Formula  Space group  Functional  Average distance from the Zn site to its 10 nearest neighbors [Å]
La2AgZn3  #8  DFT (r2SCAN)  3.065